First-principles data

We ran PET-OMat-S (machine-learned potential) on AgHg2BSe4 in I-4 and found that its E$_{f}$ is -0.12 eV per atom.
We ran vdW-DF2 on AcAg$_{2}$BSeS$_{3}$ in P1, No. 1 and found that its E$_{f}$ is -0.93 eV per atom.
When V$_{4}$C$_{2}$PS in P$\bar{6}$m2, No. 187 is calculated with DFT-PBEsol, the E$_{f}$ is -0.83 eV per atom.
We ran DFT (r2SCAN) on Cu4Si in Cmmm and found that its E$_{f}$ is 0.05 eV per atom.
We ran r2SCAN+rVV10 on SnGe$_{7}$Si$_{4}$ in P3m1, No. 156 and found that its E$_{f}$ is 0.07 eV per atom.
When HfTaN in Pmn2$_{1}$, No. 31 is calculated with SOGGA, the E$_{f}$ is -1.27 eV per atom.
We ran WC on ordered Mg$_{0.625}$Hg$_{0.375}$S in P3m1, No. 156 (remark: doubtful: it includes the strain energy of another functional's geometry) and found that its E$_{f}$ is -1.03 eV per atom.
When Rb$_{2}$KInI$_{2}$Br$_{2}$ in P2/m, No. 10 is calculated with DFT (r2SCAN), the E$_{f}$ is -1.63 eV per atom.
When LaLi4Ag2 in I4/mmm is calculated with SCAN (remark: doubtful: it includes the strain energy of another functional's geometry), the E$_{f}$ is -0.08 eV per atom.
When Ti$_{3}$V$_{3}$C$_{2}$N$_{4}$ in P3m1, No. 156 is calculated with DFT (r2SCAN), the E$_{f}$ is -1.33 eV per atom.
We ran DFT (r2SCAN) on Sr2Mn4PbGe3 in Amm2 (remark: doubtful: it relaxed to a cell whose proportions differ from the given one's by over 8%) and found that its E$_{f}$ is -0.40 eV per atom.
We ran DFT (r2SCAN) on YInH$_{6}$ in R$\bar{3}$m, No. 166 and found that its E$_{f}$ is 0.08 eV per atom.
We ran AM05 on SnPb$_{5}$C$_{2}$ in I$\bar{4}$, No. 82 (remark: doubtful: it includes the strain energy of another functional's geometry) and found that its E$_{f}$ is 0.99 eV per atom.
When Ag$_{2}$CdGeSe$_{3}$S in Cm, No. 8 is calculated with hybrid DFT (HSE06) (remark: doubtful: it includes the strain energy of another functional's geometry), the E$_{f}$ is -0.41 eV per atom.
When HfMo$_{2}$SiC$_{4}$ in P3m1, No. 156 is calculated with hybrid DFT (HSE06), the E$_{f}$ is 0.11 eV per atom.
We ran DFT (LDA) on IrRh2Ga3 in P4/mmm and found that its E$_{f}$ is -0.62 eV per atom.
When Sc$_{2}$AlN$_{3}$ in P2$_{1}$/m, No. 11 is calculated with DFT (r2SCAN), the E$_{f}$ is -1.88 eV per atom.
We ran hybrid DFT (HSE06) on Ti$_{4}$Ru in R$\bar{3}$m, No. 166 and found that its E$_{f}$ is -0.41 eV per atom.
When ordered In$_{0.6}$Al$_{0.4}$N in Imm2, No. 44 is calculated with DFT (r2SCAN), the E$_{f}$ is -0.65 eV per atom.
When SrLaPt2P2 in P-3m1 is calculated with rSCAN, the E$_{f}$ is -1.38 eV per atom.
When SrCu$_{2}$Ag$_{3}$ in R3m, No. 160 is calculated with DFT (r2SCAN), the E$_{f}$ is 0.04 eV per atom.
When SbSeCl in R3m is calculated with RPA@r2SCAN (remark: doubtful: it includes the strain energy of another functional's geometry), the E$_{f}$ is -0.52 eV per atom.
We ran DFT-PBEsol on CaHfPt$_{2}$Al in I$\bar{4}$m2, No. 119 and found that its E$_{f}$ is -0.92 eV per atom.
We ran DFT (r2SCAN) on Sc$_{2}$Y in P6/mmm, No. 191 and found that its E$_{f}$ is 0.07 eV per atom.